According to MACE-MPA-0 (machine-learned potential), CaPb₂SnS₄ in P2/m has a ΘD (elastic) of 241.2 K. According to DD-PBE0, neutral antisite bromine on the calcium sublattice (Br_Ca) in potassium calcium bromide in R3̄ (30-atom cell) has a calculated widest DOS gap near the Fermi level EF of 3.854 eV, a calculated energy of the lowest unoccupied state relative to the highest occupied state of 2.896 eV, a net μ_spin per cell of 3 μB and a largest local magnetic moment (spin contribution) of 1.136 μB. At the HSE06 level, a neutral vacant arsenic site (Va_As) (site 3 of 4) in In₂GaAs₂Sb in Pmm2 (24-atom cell, from the pure elements) (remark: doubtful: it includes the strain energy of another functional's geometry) shows a ΔEf of 2.81 eV. At the r2SCAN level, Zn₃Hg₅Se₄Te₄ in P1 shows an E_form of -0.38 eV atom⁻¹. According to HSE06+D3(BJ), a 2D form of YInSe₃ in R3m (1 layer) has a calculated lowest direct band-gap energy E_dir of 1.170 eV. According to PBEsol, Ga substituting for Al (site 1 of 3) in Sr4CaAl9 in R-3m (11.1% Ga) has a N(E) within ~0.4 eV of EF of 0.466 states/eV per atom. According to r2SCAN, the (110) surface plane of Ru₄PdSi₅ in P4/mmm (4.1 Å film) (remark: doubtful) has a N(E) within ~0.2 eV of EF of 0.507 states/eV per atom. According to rev-vdW-DF2, a neutral vacant tin site (Va_Sn) in ZrTaSn₂Se₈ in P2/m (36-atom cell) (remark: doubtful: the cell, or its vacuum, may be too small for this result) has a N(E) within ~0.4 eV of EF of 0.295 states/eV per atom. According to rev-vdW-DF2, LaBiO2Br2 in P4mm has a V/N of 21.0 Å^3/atom. At the MACE-MPA-0 (machine-learned potential) level, Ca2ZrSnP2N2 in P2/m (remark: doubtful: the cell and its end members may not have kept one structure) shows a ΔH_mix relative to Ca₂ZrSnN₄ (P2/m) and Ca₂ZrSnP₄ (P2/m) of 286.6 meV/atom. At the PET-OMAD-S (machine-learned potential) level, Al₅PAsSb₃ in Imm2 shows an E_form of -0.23 eV atom⁻¹. According to r2SCAN, the (110) surface plane of MgTiIrGa in F4̄3m (6.6 Å film) has a calculated band gap of 0.00 eV. At the r2SCAN level, TiRu2Si in Fm-3m shows a V/N of 13.2 Å^3/atom. At the HSE06 level, a neutral C vacancy (site 1 of 4) in Ta2TiC3 in Pmmm (48-atom cell, from the pure elements) (remark: doubtful: it includes the strain energy of another functional's geometry) shows a ΔEf of 0.71 eV. At the HSE06 level, a neutral C interstitial in Cu7Zn in Fm-3m (32-atom cell) shows a N(E) within ~0.4 eV of EF of 0.217 states/eV per atom. At the PBEsol level, Ba₂Au₆ZnGa in R3̄m shows a frequency of the lowest Γ-point optical mode (negative values denote imaginary frequencies) of 28.05 1/cm.